Simulation summary

Compound; System; Theory; Remark; per-cell infrared absorption intensity for light polarized normal to the surface [km/mol]
hydroxylated (101) face of α-cristobalite SiO2 with 4.9 OH nm⁻² present as single silanols; "band of the bend of OH bonded to Si (mixed with the Si-O stretch of OH bonded to Si; motion of the slab's own bonds; the 3rd highest in wavenumber of 3 such; 2 modes per cell) at the reacting site before the step Hf-O-H* + TiCl4 → Hf-O-TiCl3* + HCl (earlier: HfCl4 binds at O-H and loses Cl as HCl, then H2O replaces the grafted group's Cl with OH, releasing HCl (three times)), in-plane cell area of 1.6 nm²"; rev-vdW-DF2; not checked against measurements; 30